| Compound | Functional | Remark | Bond dissociation energy at 0 K [eV] |
|---|---|---|---|
| gas-phase dissociation InH3(NHMe2) → InH3 + HNMe2 | CCSD(T)//ωB97X-D3(BJ) | not checked against measurements | 0.95 |
| the gas-phase dissociation InMe3(CO) → InMe3 + CO | B2GP-PLYP-D3(BJ)//ωB97X-D3(BJ) | not checked against measurements | 0.19 |
| the gas-phase dissociation AlOCl2 → AlOCl + Cl | B2GP-PLYP-D3(BJ)//ωB97X-D3(BJ) | not checked against measurements | 3.11 |
| F atom loss from gaseous MoH2F4 to form MoH2F3 | CCSD(T)//ωB97X-D3(BJ) | not checked against measurements | 3.66 |